First-principles data

Al_Si in 3C-SiC in #216 (defects of charge -1, ignoring scattering from mobile carriers) was studied in HSE06 (partly with r2SCAN force constants) + T-matrix and Boltzmann transport (remark: the same calculation in r2SCAN missed its lab check on dopants that give free carriers; the defect's scattering is probably a little low), where its κ_lat(300 K) at a defect concentration of 1×10¹⁷ cm⁻³ equals 541 W/m-K, its κ_lat(300 K) at a defect concentration of 1×10¹⁸ cm⁻³ equals 540 W/m-K, its lattice thermal conductivity at 300 K for a defect concentration of 1 × 10¹⁹ cm⁻³ equals 530 W/m-K, its phonon thermal conductivity at 300 K and a defect density of 1 × 10²⁰ cm⁻³ equals 463 W/m-K and its lattice thermal conductivity at 300 K for a defect concentration of 1 × 10²¹ cm⁻³ equals 301 W/m-K.